First-principles data

Compound; Symmetry; Case; Functional; Remark; Result; experimental value
Sr₂In₂Sn₃; C2/m, No. 12; -; SevenNet-l3i5 (machine-learned potential); -; ΔHf -0.42 eV atom⁻¹; -
Li₂Nb₂FeRuPb₂; P-4m2, No. 115; superlattice period 1 + 1; DFT-HSE06; -; calculated VBM–CBM gap 1.17 eV; -
MgYCuAsP; P3m1, No. 156; superlattice period 1 + 1; DFT-PBEsol; -; ΔHf -0.87 eV atom⁻¹; -
Cs₂Al₂BiAsH₂; P3m1, No. 156; superlattice period 1 + 1; DFT-PBEsol; doubtful: the gap is so narrow that the bands may be crossed or inverted; calculated VBM–CBM gap 0.03 eV; -
HfTiS4; P-3m1; 3 + 3 superlattice; r2SCAN+D3(BJ); -; "D_calc 4.729 g cm⁻³; average nearest-neighbor distance ⟨dNN⟩ 2.482 angstrom; unit-cell edge length a 3.529 angstrom; unit cell dimension c 34.63 angstrom; average nearest-neighbor distance around Hf (CN = 6) 2.518 angstrom; average nearest-neighbor distance around Ti (CN = 6) 2.446 angstrom"; -
Zr₂SiGe₃; Amm2, No. 38; -; DFT-PBEsol; -; ΔHf -0.43 eV atom⁻¹; -
Co₈FeAg; P2/c, No. 13; superlattice period 2 + 2; DFT-PBEsol; -; atomic volume 11.2 Å^3/atom; -
LiPd₂; Fd-3m, No. 227; -; PBEsol+DMFT; -; "largest lasting magnetic moment of any d shell in the paramagnetic regime 0.044 μ_B; largest unscreened (instantaneous) d-shell local moment 0.651 μ_B; quasiparticle mass enhancement 1.090"; -
TiRhCu₂Ni₂; Imm2, No. 44; superlattice period 1 + 1; DFT-HSE06; -; ΔHf -0.15 eV atom⁻¹; -
MnCrS₄; P-6m2, No. 187; superlattice period 1 + 1; rev-vdW-DF2; -; calculated VBM–CBM gap 0.00 eV; -
Pd₂Al; I4/mcm, No. 140; -; DFT-HSE06; -; calculated VBM–CBM gap 0.00 eV; -
Sn₂Ge₂SeSTe₂; Pc, No. 7; superlattice period 2 + 2; MACE-MPA-0 (machine-learned potential); -; atomic volume 28.0 Å^3/atom; -
Hf2Zn; I4/mmm; -; DFT-PBEsol; -; ΔHf -0.17 eV atom⁻¹; -
CaNiPdGeSi; Pma2, No. 28; superlattice period 2 + 2; PBEsol+DMFT; -; "largest lasting magnetic moment of any d shell in the paramagnetic regime 0.046 μ_B; largest unscreened (instantaneous) d-shell local moment 0.965 μ_B; quasiparticle mass enhancement 1.077"; -
Y₄AlGaSn₄; Pmmm, No. 47; superlattice period 1 + 1; DFT-PBEsol; -; atomic volume 24.7 Å^3/atom; -
CePt₄; I4/mmm, No. 139; -; LDA+SOC; -; atomic volume 17.6 Å^3/atom; -
CuAl5; P4/mmm; -; DFT (LDA); -; DOS within ~0.4 eV of EF 0.364 states/eV per atom; -
CuNiZn2Ge; P2/m; 1 + 1 superlattice; DFT-PBEsol; -; "DOS within ~0.4 eV of EF 0.281 states/eV per atom; G_VRH 60.60 GPa; Young's modulus (Voigt–Reuss–Hill average) 156.8 GPa; polycrystalline Poisson's ratio ν (Hill average) 0.294; isotropic aggregate VP 5.136 km s⁻¹; vt (polycrystal) 2.775 km s⁻¹"; -
La₂AuZnSiGe; P-6m2, No. 187; superlattice period 1 + 1; r2SCAN+D3(BJ); doubtful: it includes the strain energy of another functional's geometry; ΔHf -0.87 eV atom⁻¹; -
Mg₂Zn₂S₂SeTe; Pmm2, No. 25; superlattice period 1 + 1; DFT-HSE06; -; average nearest-neighbor distance around Mg (CN = 4) 2.555 angstrom; -
anatase-type zirconia; I4₁/amd, No. 141; -; RS-DDH; -; calculated VBM–CBM gap 6.13 eV; ZrO2 (phase not stated): band gap = 5.8 eV
MgSiAsP; P-4, No. 81; superlattice period 2 + 2; SCAN+rVV10; -; calculated VBM–CBM gap 1.48 eV; -
PdPtSi; P6₃mc, No. 186; -; DFT-r2SCAN; -; ΔHf -0.70 eV atom⁻¹; -
AlSbGa₂Se₄Te₂; R3m, No. 160; superlattice period 1 + 1; DFT-r2SCAN; doubtful: it includes the strain energy of another functional's geometry; ΔHf -0.46 eV atom⁻¹; -